Q: What does r2SCAN ΔSCF on r2SCAN+rVV10 geometries give for a C atom (in C4H9AlO; bonded to 3 H and C; one of 2 alike) of the adsorbed product of the step O-AlMe(OiPr)* + H → O-AlMe(OCMe2)* + H2 (earlier: AlMe2(OiPr) monomer binds at O-H and loses Me as CH4) on hydroxylated α-cristobalite SiO2(101) (single silanols, 4.9 OH/nm²) (adsorbed at a surface density of 0.61 × 10¹⁴ per cm²) (remark: not checked against measurements; the product may have lower forms)?
A: The core-level C 1s binding-energy shift (relative to C bonded to 3 H and C in gaseous AlMe2(OiPr)) is -0.33 eV, the initial-state part of the C 1s shift (relative to C bonded to 3 H and C in gaseous AlMe2(OiPr)) is 0.34 eV and the final-state (screening) part of the C 1s shift (relative to C bonded to 3 H and C in gaseous AlMe2(OiPr)) is -0.67 eV.